Calculated properties

Compound & Case & Functional & Remark & Shortest P-Cu distance [Å] & Bader charge of the P solute [e] & Expansion normal to the boundary, relative to the clean one [Å] \\
\hline
phosphorus impurity at a Σ13 (320)/[001] symmetric tilt grain boundary in face-centered cubic copper & substitutional at Cu site, 4.34 solute atoms/nm² & DFT-r2SCAN & the solute changed the boundary's structure & 2.24 & -0.62 & -0.10 \\